ωB97M-V//ωB97X-D3(BJ) gives gaseous ReF3⁺ (cation of: rhenium trifluoride) a spin multiplicity of the lowest electronic state of 4.
ωB97M-V//ωB97X-D3(BJ) predicts that gaseous InH(OtBu)⁺ (cation of: (tert-butoxo)hydridoindium) has a spin multiplicity of the lowest electronic state of 1.